First-principles data

According to r²SCAN+rVV10, the (100) surface of RbCrCl3 (C2/c) (12.0 Å film) (remark: not the ground state) has a surface energy of 0.21 J/m².